We ran DD-RSH-CAM on P-site Cl in InAlP2 [P-4m2] (remark: a further charge may be stable) and found that its highest stable charge q is 2 e and its lowest thermodynamically stable charge state is 0.00 e.